First-principles data

At the r2SCAN on r2SCAN+rVV10 geometries level, one He atom in amorphous phase of SiO2 (single-cell bottleneck in a ring containing 6 silicon and 6 oxygen atoms, center-to-nearest-atom distance 2.31 Å in the pristine glass, closest approach 2.47 Å between He and O) (remark: not checked against measurements; a learned potential made the glass) shows a barrier to permeation (highest point of the easiest path through the glass, relative to the free gas) of 0.19 eV and a barrier to diffusion (highest point of the easiest path through the glass, relative to the lowest site) of 0.20 eV.